DFT results

crystal; space group; system; functional; remark; result
Nb3V9Au6C8; P3, #143; -; r2SCAN; -; net magnetic moment 0.00 μB per atom
Ta5Mo3AsSe15; Cm, #8; -; r²SCAN+rVV10; -; computed least direct gap 0.15 eV
YReN2; Pnma, #62; -; revTPSS; -; volume 11.7 Å³ per atom
Sc2Sn5O13; P-1; -; HSE06; -; formation energy -2.17 eV per atom
TiNb3O4; Pm-3n, #223; -; r2SCAN; -; "shear modulus 150 GPa; Young's modulus 376 GPa"
YZr4C4N; I4/mmm, #139; -; PBEsol; -; bulk modulus 219 GPa
Zr2Ni2H5; Amm2, #38; -; r2SCAN; -; "density 6.53 g/cm³; energy above competing phases 30 meV/atom; cohesive energy 4.07 eV/atom; states at Fermi level 0.32 per eV per atom"
CrTaO4 (chromium tantalate); I41md, #109; -; HSE06; -; formation energy -2.71 eV per atom
TlGeAsO6; P-31c, #163; -; HSE06; -; "computed least direct gap 2.59 eV; computed band gap with spin-orbit coupling 2.50 eV"
K6Hf12N17; P2/m, #10; -; r2SCAN; -; volume 14.3 Å³ per atom
CaSn2Sb2; R-3m, #166; -; r²SCAN+rVV10; -; "density 5.69 g/cm³; cohesive energy 3.41 eV/atom; states at Fermi level 0.061 per eV per atom"
Ba3Nb32VO56; Pm; -; r2SCAN; the magnetic order is undecided; net magnetic moment 0.03 μB per atom
pyrite-type MgSe2; Pa-3, #205; -; r2SCAN; -; "density 4.46 g/cm³; energy above competing phases -14 meV/atom"
vasilite (Pd16S7); -; -; PBEsol; -; "density 9.11 g/cm³; energy above competing phases -6 meV/atom; states at Fermi level 0.70 per eV per atom"
RaPo; Fm-3m, #225; (100) surface; the study of adsorption in HSE06+D4 (starting from r²SCAN+rVV10's structures); -; adsorption energy of S by HSE06+D4 0.23 eV
Sc3TiAs4; P63/mmc, #194; -; r2SCAN; -; "density 5.08 g/cm³; energy above competing phases 17 meV/atom; cohesive energy 4.97 eV/atom; states at Fermi level 0.23 per eV per atom"